DFT results

When Ag3PSe4 [I-42m] is calculated with r2SCAN meta-GGA (remark: doubtful), the hole effective mass (harmonic mean over directions) is 0.705 m0. We ran DFT (PBEsol) on an In-on-Ge substitution (site 1 of 3) in RhGe$_{4}$ [P3$_{1}$21] (sublattice concentration 1/24) and found that its D(E) averaged from about 0.4 eV below to about 0.4 eV above E$_{F}$ is 0.285 states/eV per atom. We ran HISS on the (100) surface of ScFe4P2 [P42/mnm] (10.2 Å film) (remark: doubtful: it includes the strain energy of another functional's geometry) and found that its surface energy σ is 1.74 J m-2. We ran DFT (PBEsol) on BaCoTe2O8 (100) [C2/m] (8.5 Å slab) and found that its calculated E$_{g}$ is 0.45 eV. When a (110) surface slab of CaMgY$_{2}$ (about 8 Å thick, orientation given in the ordered crystal's axes, with sodium in place of the outermost calcium) is calculated with DFT (PBEsol), the workfunction is 3.18 eV. When a neutral Pt-on-Ag antisite in Ru$_{2}$PtAg [Cm] (pure-element reservoirs, 36-atom supercell) is calculated with r2SCAN meta-GGA, the formation energy is -0.31 eV. We ran SevenNet-l3i5+D3(BJ) (machine-learned potential) on Zr$_{2}$SO$_{3}$I$_{4}$ [P1] and found that its E$_{f}$ is -1.39 eV per atom. When the (010) Bi$_{3}$SeS$_{3}$ surface [P2$_{1}$/m] (9.6 Å slab) is calculated with rev-vdW-DF2, the D(E) averaged from about 0.2 eV below to about 0.2 eV above E$_{F}$ is 0.173 states/eV per atom. We ran SCAN0 on Ba$_{5}$SrTa$_{2}$N$_{6}$ [Amm2] and found that its calculated E$_{g}$ is 2.04 eV. When the (100) α-sodium tetrathioantimonate surface (10.6 Å slab) is calculated with r²SCAN+D3(BJ)-ATM, the surface energy σ is 0.38 J m-2. We ran r2SCAN meta-GGA on BaGe$_{7}$As$_{12}$ [R$\bar{3}$] and found that its E$_{f}$ is -0.21 eV per atom. We ran BEEF-vdW on Zn$_{3}$Ga$_{5}$ [R$\bar{3}$m] and found that its D(E) averaged from about 0.4 eV below to about 0.4 eV above E$_{F}$ is 0.377 states/eV per atom.